Calculated properties

compound	case	functional	density of states within about 0.2 eV of the Fermi energy [states/eV per atom]	strain energy per atom [meV atom⁻¹]	mean in-plane stress (negative in compression) [GPa]
epsilon-Ti2N	under biaxial strain of -2% in the (110) plane	DFT (PBEsol)	0.467	16.21	-11.17